DFT results

tetragonal ordered Cs0.5K0.5YbP [P4mm] was studied in r2SCAN+rVV10, where its mean on site force constant (Cs) equals 28 N/m, its mean on site force constant (K) equals 16 N/m, its mean on site force constant (Yb) equals 92 N/m and its mean on site force constant (P) equals 78 N/m.
orthorhombic La3CuO2S3 [Pnma] was studied in DFT-r2SCAN, where its mean on site force constant (La) equals 157 N/m, its mean on site force constant (Cu) equals 61 N/m, its mean on site force constant (O) equals 131 N/m and its mean on site force constant (S) equals 98 N/m.